Compound & Space group & System & Functional & Remark & Result & experimental value \\
\hline
Cu2CdO4 & I41/a & - & WC & doubtful: the gap is so narrow that the bands may be inverted & hole effective mass (harmonic mean over directions) 2.976 m₀ & - \\
MgSc$_{2}$SiSe$_{6}$ & R-3, no. 148 & - & vdW-DF-cx & - & hole effective mass (harmonic mean over directions) 0.205 m₀ & - \\
C$_{17}$H$_{10}$N$_{5}$O$_{8}$Te$_{4}$ & P-1, no. 2 & - & mTASK & doubtful & hole effective mass (harmonic mean over directions) 1.445 m₀ & - \\
BaAg2SiO3Se & Cmm2 & -2% biaxial strain in the (100) plane & PBEsol & doubtful & hole effective mass (harmonic mean over directions) 1.188 m₀ & - \\
Cs$_{3}$Rb$_{2}$CuSbP & R3m, no. 160 & - & HLE17 & - & hole effective mass (harmonic mean over directions) 1.491 m₀ & - \\
Cs2ZrClBr5 & I4mm & - & LAK & doubtful & hole effective mass (harmonic mean over directions) 1.380 m₀ & - \\
C$_{5}$H$_{5}$Cl$_{3}$Ti & P2$_{1}$/m, no. 11 & under 2 GPa pressure & r²SCAN & doubtful & hole effective mass (harmonic mean over directions) 3.977 m₀ & - \\
MgK2SiTeSe3 & Cm & - & PBEsol & doubtful & hole effective mass (harmonic mean over directions) 0.742 m₀ & - \\
Mg$_{2}$HgCdSe$_{4}$ & P3m1, no. 156 & - & PBEsol & - & hole effective mass (harmonic mean over directions) 0.219 m₀; arithmetic mean of the Voigt and Reuss shear moduli 14.11 GPa; Young's modulus (Voigt–Reuss–Hill average) 38.65 GPa; elastic tensor component C$_{11}$ 70.42 GPa; elastic tensor component C$_{12}$ 43.09 GPa & - \\
C$_{7}$H$_{9}$NO$_{2}$S & P1, no. 1 & - & PBEsol+D3 & doubtful & hole effective mass (harmonic mean over directions) 4.325 m₀ & - \\
Hg2SnSiP4 & Aem2 & - & r²SCAN & doubtful: the gap is so narrow that the bands may be inverted & hole effective mass (harmonic mean over directions) 0.111 m₀ & - \\
tetragonal yttrium orthoniobate & I4$_{1}$/a, no. 88 & +2% (001) biaxial strain & vdW-DF3-opt2 & doubtful & hole effective mass (harmonic mean over directions) 2.132 m₀ & - \\
Ag$_{4}$CuCl$_{5}$ & R3m, no. 160 & - & r²SCAN & doubtful: it relaxed to a cell whose proportions differ from the given one's by over 8% & hole effective mass (harmonic mean over directions) 1.544 m₀ & - \\
RbBiS$_{2}$ & R3m, no. 160 & - & HSE06 & doubtful & hole effective mass (harmonic mean over directions) 1.923 m₀ & - \\
CsInTlBi & R3m, no. 160 & at the lattice parameters of CsLiTlBi & PBEsol & doubtful: the gap is so narrow that the bands may be inverted & hole effective mass (harmonic mean over directions) 0.107 m₀ & - \\
C$_{9}$H$_{7}$N$_{5}$ & P-1, no. 2 & under 3 GPa pressure & r²SCAN+D3(BJ) & doubtful: the cell isn't fully relaxed & hole effective mass (harmonic mean over directions) 2.894 m₀ & - \\
thortveitite-type magnesium diarsenate & - & +1% [010] uniaxial strain & PBEsol & - & hole effective mass (harmonic mean over directions) 1.354 m₀; median of the energy distribution of optical transitions 9.735 eV; E$_{strain}$ 0.295 meV atom⁻¹; uniaxial stress (+ tensile, − compressive) 0.938 GPa & - \\
MgHgZn$_{3}$S$_{5}$ & Imm2, no. 44 & at the lattice parameters of MgHgZn$_{3}$Se$_{5}$ & PBEsol & - & hole effective mass (harmonic mean over directions) 0.371 m₀ & - \\
arsenic anhydride & P6$_{3}$/mmc, no. 194 & - & SOGGA11 & - & hole effective mass (harmonic mean over directions) 2.041 m₀ & - \\
Cs$_{2}$MgSnTe$_{4}$ & I-42m, no. 121 & - & WC & - & hole effective mass (harmonic mean over directions) 0.481 m₀ & - \\
yttrium oxytelluride & I4/mmm, no. 139 & +2% biaxial (110) strain at constant perpendicular cell length & vdW-DF-cx & - & hole effective mass (harmonic mean over directions) 0.429 m₀; E$_{strain}$ 8.539 meV atom⁻¹; mean in-plane stress σ$_{∥}$ (positive = tensile) 3.714 GPa & - \\
C$_{4}$H$_{9}$NO$_{2}$Se & P-1, no. 2 & under 1.5 GPa pressure & LDA & doubtful & hole effective mass (harmonic mean over directions) 2.165 m₀ & - \\
barium indium oxide & Ima2, no. 46 & -0.5% (001) biaxial strain & r²SCAN & doubtful & hole effective mass (harmonic mean over directions) 0.716 m₀ & - \\
α-germanium(II) telluride & - & applied [1-100]–[11-20] shear of +1.5% & PBEsol & doubtful: the gap is so narrow that the bands may be inverted & hole effective mass (harmonic mean over directions) 0.118 m₀ & GeTe (R3m): hole mass = 0.3 m_e (2e+20 carriers per cm³, density-of-states) \\